Calculated properties

Crystal; Space group; System; Theory; Result
Pb₄SSeTe₂; R3m, #160; chlorine incorporated on the sulfur sublattice (ClS), on 1 of 4 sublattice sites; DFT (LDA); "lattice parameter a 4.398 Å; c 42.32 Å; mean dopant–neighbour distance over the 6 closest atoms 3.081 Å; relative change in mean atomic volume 0.807 %"
SiGe; Pmm2; (010) surface, 5.9 Å film, hydrogen-capped; HSE06@PBE; calculated minimum vertical band gap 2.249 eV